Within one-shot HSE06 on r2SCAN+rVV10 orbitals and geometries, a free-standing (001) film of 6 cation layers cut from monoclinic (P21/c) ZrO2 (2×1 cell, bare, doped with 2 Gd for Zr and 1 O vacancy per 54 Å² cell, dopants in the second cation layer) (remark: not checked against measurements; includes a lasting rearrangement of the host; the k-mesh can miss a band edge; 4f levels left out) is found to have an ionisation energy at the face closer to the dopants of 8.31 eV, an IP (far surface) of 8.87 eV, a dopant-side electron affinity of 2.92 eV, an electron affinity of the far surface of 3.47 eV and a theoretical energy gap (counting any surface states) of 5.39 eV. HCOO(ads) → CO$_{2}$(ads) + H(ads) on the Ir(100) surface was studied in rev-vdW-DF2 (remark: not checked against measurements), where its reaction energy with each species adsorbed separately equals 0.07 eV. the reaction Hf(CH3O)(MeCp)2(NH2)* → Hf(CH3O)(MeCp)2* + NH2* on Hf/N-terminated HfN(100) was studied in optB88-vdW//rev-vdW-DF2 (remark: this method puts whole depositions too far uphill), where its reaction energy with each species adsorbed separately equals 0.54 eV. a near-interfacial O vacancy in the Al$_{2}$O$_{3}$/InP(001) heterostructure (In-terminated substrate) (1.1 Å into the amorphous Al2O3 from interface 1, the upper cation-terminated (001) face of InP against Al2O3, at a site bonded to 2 Al + 1 In, Fermi level at the VBM of InP, against O2 molecules) was studied in r²SCAN (remark: one site in one model; not checked against measurements), where its ΔH$_{f}$ (q = +1) equals 3.78 eV and its ΔH$_{f}$ (q = 0) equals 4.71 eV. An O atom (neighbours Ga at 1.83 Å (which has 4 O), Ga at 1.85 Å (4 O), Zn at 1.96 Å (4 O)) in amorphous In-Ga-Zn oxide (In:Ga:Zn = 1:3:2) (defect-free, quenched sample 7, 1 eV broadening, energy scale calibrated to ZnO's measured peak) was studied in r2SCAN with a full core hole (remark: not checked against measurements; a learned potential made the glass), where its σ$_{peak}$ (O K-edge absorption, 1st of 2 peaks) equals 1.29 Mb and its σ$_{peak}$ (O K-edge, 2nd of 2 peaks) equals 0.92 Mb. A free-standing 1.22 nm thick (100) film of PtAl (space group P213) (10 atomic layers, both faces Al/Pt-terminated and cut 0.92 Å above the next Al/Pt layer, with 4.2 O atoms/nm² adsorbed in an ordered layer on the top face) was studied in RPBE on rescaled r2SCAN geometries (remark: not checked against measurements), where its oxygen adsorption energy ΔE$_{ads}$ per adatom (referenced to ½ O$_{2}$, negative if favorable, without zero-point correction) equals -2.39 eV. a freestanding 10-cation-layer (010) slab cleaved from bulk C2/m β-Ga$_{2}$O$_{3}$ (12.2 × 3.0 × 5.8 Å cell setting, surface peroxide formed by adding 3 O per face per 69 Å² cell) was studied in r2SCAN+rVV10 (remark: not checked against measurements), where its surface relaxation of the metal-layer spacing d_1,2 compared with the bulk crystal (first layer outermost, mean of both surfaces) equals 3.3 %, its surface relaxation of the metal-layer spacing d_2,3 compared with the bulk crystal (first layer outermost, mean of both surfaces) equals -0.5 %, its surface relaxation of the metal-layer spacing d_3,4 compared with the bulk crystal (first layer outermost, mean of both surfaces) equals 0.9 %, its surface relaxation of the metal-layer spacing d_4,5 compared with the bulk crystal (first layer outermost, mean of both surfaces) equals -0.1 % and its surface relaxation of the metal-layer spacing d_5,6 compared with the bulk crystal (first layer outermost, mean of both surfaces) equals 0.0 %. Within r2SCAN+rVV10, GeCl$_{4}$ adsorbate on Si(111) with a complete Si–H termination layer (associative (non-dissociative) adsorption at 0.87 nm⁻²) is found to have a Q$_{Bader}$(adsorbate), net of -0.01 e and a vacuum energy level shift on adsorption of -0.03 eV. As on Ga's site in zinc-blende GaP (space group F-43m) (charge -1, spin 1/2, about C3v symmetry, nucleus: P with 4 Ga at 2.36 Å, 5.91 Å from the atom with the most spin, mean of 6 alike) was studied in HSE06, where its Voronoi atomic spin population ρ equals 0.006 electrons, its local s-channel spin population (PAW-sphere projection) equals 0.001 electrons and its atomic p spin population ρ$_{p}$ (PAW sphere) equals 0.002 electrons. A Br$_\text{O}$ center in bixbyite In$_{2}$O$_{3}$ (space group Ia$\bar{3}$) (charge +2, spin 1/2, about C1 symmetry, nucleus: In with 5 O at 2.06 to 2.22 Å and 1 Br at 2.97 Å, 5.12 Å from the atom with the most spin) was studied in r2SCAN on HSE06 geometries, where its indium-115 quadrupole coupling constant eQV_zz/h equals 146 MHz and its Voronoi atomic spin population ρ equals 0.005 electrons. 1L In$_{2}$SeTe$_{2}$ (α-In$_{2}$Se$_{3}$ prototype, bottom→top Se-In-Te-In-Te) (relative to polar (tetrahedral site at bottom), AbCaB stacking with both metal sites octahedral and the middle anion centred, polar lattice) was studied in LDA (remark: not checked against measurements; rough, as the gap is nearly or fully closed; the gap closes away from the polar form, so it's sensitive to the k-mesh), where its ΔE relative to the polar phase equals -6.65 meV per 5-atom cell. Within PBEsol on HSE06 geometries, a Br$_\text{O}$ center in baddeleyite-type HfO$_{2}$ (charge 0, spin 1/2, on the O site with 3 Hf at a mean 2.08 Å, about C1 symmetry, nucleus: O with 4 Hf at 2.08 to 2.29 Å, 2.08 Å from the atom with the most spin) is found to have a ¹⁷O isotropic hyperfine coupling constant of 1.91 MHz, an A$_{dip}$(¹⁷O) (A∥ = A$_{iso}$ + 2A_dip) of -6.14 MHz, a C$_{Q}$(¹⁷O) of -0.42 MHz and a Voronoi atomic spin population ρ of 0.073 electrons. An O atom (in a molecule with no bond to the surface; bonded to C and P; one of 3 alike) of intact adsorbed PO(OMe)3 on (101) face of alpha-cristobalite SiO$_{2}$ carrying 4.9 hydroxyls per square nanometre as single silanols (at a coverage of 0.61/nm²) was studied in r2SCAN on r2SCAN+rVV10 geometries, where its initial-state Bader charge of O (no core hole) equals -1.35 e, its Bader charge of O with the core hole (hole charge included) equals -0.76 e and its adsorbate Bader electron gain in the core-hole state (overstates charge transfer) equals 0.06. Within optB86b-vdW on r2SCAN geometries, Au diffusion by exchange with a vacancy in ZrB$_{2}$ (space group P6/mmm) (on the Zr sublattice, in a pair with one Zr vacancy) (remark: not checked against measurements; activation energies built on it missed their lab check) is found to have a migration barrier within the (001) plane of 4.73 eV, an upper bound on the migration barrier for three-dimensional diffusion of 8.21 eV and a highest saddle-point energy for solute jumps, relative to the most stable solute–vacancy pair of 4.73 eV. A C atom (bonded to 3 C and Hf) of intact adsorbed Hf(MeCp)2Me(OMe) on uncovered (0001) face of ruthenium (at a coverage of 0.63/nm²) was studied in PBEsol ΔSCF on r2SCAN+rVV10 geometries (remark: its lab check passed, but had no case like this; partly dissociated, with a bond stretched by over 18%; at best metastable, as a reacted form is lower), where its C 1s BE (vs. E$_{F}$, one-point calibration to experiment) equals 284.86 eV. An O atom (of a hydroxyl; neighbours Ga at 2.05 Å (which has 6 O), In at 2.26 Å (5 O), In at 2.34 Å (6 O); H at 0.991 Å; 0.99 Å from the defect) at interstitial H (charge +1; as a hydroxyl; nearest metals Ga at 2.7 Å, In at 2.7 Å, In at 2.8 Å, In at 2.9 Å and In at 3.0 Å) in amorphous In-Ga-Zn oxide (In:Ga:Zn = 4:1:1) was studied in LAK on r2SCAN geometries (remark: such values missed their lab check; a learned potential made the glass; includes a lasting rearrangement of the glass), where its C_Q(¹⁷O) equals -4.97 MHz and its EFG asymmetry parameter η equals 0.63. The (Al$_\text{Si}$–B$_\text{Si}$) defect complex in 3C-SiC (3C polytype, charge -1, Cs symmetry, local vibrational mode: the 2nd highest of 2, mainly a stretch of C-B, in a phonon gap) was studied in r²SCAN (remark: its lab check passed, but had no case like this), where its ¹¹B→¹⁰B isotope shift of the harmonic frequency for the defect's B atom equals 6.3 1/cm and its Δν$_{harm}$ (¹²C→¹³C, one C at 1.74 Å from defect B) equals -15.0 1/cm. Within r2SCAN ΔSCF on r2SCAN+rVV10 geometries, a W atom (bonded to 5 Cl, and to 3 Cu of the surface) of intact adsorbed WCl5 on bare Cu(111) (coverage 1.14 per nm²) (remark: its lab check passed, but had no case like this; may be in another magnetic state; its calibration, in a metal, may not carry over; less sure for a transition metal in a compound) is found to have a W 4f7/2 BE (vs. E$_{F}$, one-point calibration to experiment) of 31.33 eV. Within harmonic transition-state theory on r2SCAN+rVV10//rev-vdW-DF2, the reaction SiH3N(CH3)2* → N(CH3)2* + SiH3* on Si-terminated Mo3Si(110) precovered with 16.3 O per nm² (1.35 nm² cell) (remark: the same calculation in rev-vdW-DF2 missed its lab check on clean surfaces' barriers; the barrier may be too high, as the path starts above the reactants' lowest state; the surface itself rearranges; counts from the reactant's rearranged layer; the top may be too high, as its layer is in a higher form than the reactant's; the search may have missed a lower arrangement of the layer; may include a further rebuilding of the surface; any barrier to entering the layer is left out; may be too fast, as any rise to the separated fragments isn't counted) is found to have a base-10 logarithm of the reaction probability per incident gas molecule at 300 °C, if not blocked by the layer of -7.3. H interstitial near the Si(001) interface with Si$_{2}$N$_{2}$O (amorphous Si$_{2}$N$_{2}$O layer, 0.4 Å away from interface 2, bonded to 1 nitrogen atom(s) when the charge is +1 and 1 when it is -1) was studied in HSE06 (remark: one site in one model; a metastable level; the H stays a proton, with its electrons on the stack's own atoms; this method missed its lab check), where its thermodynamic transition level ε(0/-1) relative to the Si valence band maximum equals 0.90 eV, its depth of the (0/-1) transition level below the Si conduction band edge equals 0.22 eV, its Fermi level above the amorphous Si$_{2}$N$_{2}$O VBM at which charge states 0 and -1 have equal formation energy equals 2.67 eV and its energy from the 0/-1 transition level up to the amorphous Si$_{2}$N$_{2}$O CBM equals 2.34 eV. atomic Al on Pt(111) was studied in optB88-vdW//rev-vdW-DF2 (remark: the same calculation in rev-vdW-DF2 missed its lab check), where its formation energy referenced to solid Al equals -1.70 eV. Within RPBE ΔSCF on r2SCAN+rVV10 geometries, an I atom (in I3Ti; bonded to Ti, and to Co of the surface) of reacted TiI4 (split into I3Ti (on Co and Si) and I (on Co and Si)) on bare CoSi2(111), ending in a Si-Co-Si trilayer (coverage 0.91 per nm²) (remark: not checked against measurements; other products may be lower) is found to have a core-level I 3d5/2 binding-energy shift (relative to I bonded to Ti in gaseous titanium tetraiodide, after adding the adsorbate-free surface's work function) of -1.33 eV. Within r2SCAN with HSE06 band edges, Pd on Al's site in Ga3AlP4 (space group P-43m) (an ordered alloy, with the pure elements as reservoirs) (remark: not checked against measurements) is found to have a formation energy for E$_{F}$ in the middle of the band gap of 2.46 eV and an equilibrium charge state for a mid-gap Fermi level of -1 e. adsorbed SiH$_{2}$Cl on the Si-terminated (10$\bar{1}$2) surface of NbSi$_{2}$ at a preadsorbed Si coverage of 13.7 atoms nm⁻² (periodic surface cell of 1.53 square nanometres) was studied in optB88-vdW//rev-vdW-DF2 (remark: the same calculation in rev-vdW-DF2 missed its lab check on clean surfaces; the surface itself rearranges; the layer has a lower arrangement that the search missed), where its E$_{form}$ (ref. SiH$_{4}$(g), HCl(g), H$_{2}$(g)) equals -1.72 eV and its adsorption energy penalty vs. the clean surface (positive = weaker binding) equals -0.12 eV.